Calculated properties

In$_{2}$AgNaS$_{4}$ [C2/m] (P = 3 GPa) was studied in PBEsol, where its volume per atom equals 19.3 Å³/atom.

VHfN$_{2}$ [R$\bar{3}$m] was studied in PBEsol, where its volume per atom equals 9.9 Å³/atom.